compound	case	method	remark	energy of the crystal that it was cut from relative to the bulk wurtzite (P63mc) phase [meV per cation]
cubic GaN (110) slab model (rock salt, Fm-3m, 12 cation layers, no substrate)	bare	LDA on r²SCAN+rVV10 geometries	not checked against measurements	872.5